Task: estimate the HSE06 result for the In(Ga)-V(O) complex in β-Ga2O3 (charge +1, spin 1/2, on the Ga site with 4 O at a mean 1.84 Å and the O site with 3 Ga at a mean 1.91 Å, about Cs symmetry, nucleus: Ga with 5 O at 1.90 to 2.03 Å, 3.31 Å from the atom with the most spin, mean of 2 alike) (remark: this charge is never the stable one).
Answer: ⁶⁹Ga quadrupole coupling constant 24.1 MHz, η_EFG 0.55, site spin magnetisation (Voronoi-cell integration) 0.068 electrons, site-projected net spin of s character (PAW sphere) 0.003 electrons, net p-electron spin within the atom's projector augmented-wave sphere 0.007 electrons and atomic d spin population ρd (PAW sphere) 0.006 electrons

Q: What does r2SCAN on HSE06 geometries give for the Mg(Ga)-Mg(Ga) complex in α-GaN (charge -1, spin 1/2, about Cs symmetry, nucleus: Ga with 4 N at 1.91 to 1.96 Å, 3.7 Å from the atom with the most spin, mean of 2 alike)?
A: The ⁶⁹Ga quadrupole coupling constant is -11.4 MHz and the site spin magnetisation (Voronoi-cell integration) is -0.001 electrons.